Calculated properties

crystal	symmetry	case	method	remark	isotropic part of the ²⁹Si hyperfine tensor [MHz]	silicon-29 dipolar hyperfine coupling constant (A∥ − A_iso)/2 [MHz]
diamond cubic Si	Fd-3m	germanium on a lattice site adjacent to the cobalt interstitial, charge +1, spin 1, about C2v symmetry, nucleus: Si with 3 Si at 2.35 Å and 1 Ge at 2.39 Å, 4.58 Å from the atom with the most spin, mean of 2 alike	hybrid DFT (HSE06)	the isotropic part lacks core polarization	-3.55	-0.52